First-principles data

Calculations on Co₄YSi₆ (No. 121) with r²SCAN yield an interband ε2 (0.5 eV) of 49, an interband ε2 (0.75 eV) of 19, an interband ε2 (1 eV) of 9.1, an interband ε2 (1.25 eV) of 4.9, an interband ε2 (1.5 eV) of 8.6 and an interband ε2 (2 eV) of 14.